Simulation summary

HSE06 gives Fr$_2$TlGaCl$_6$ [#225] a bulk modulus K of 19 GPa. PBEsol gives W2AgRh [Pmm2] a bulk modulus K of 270 GPa.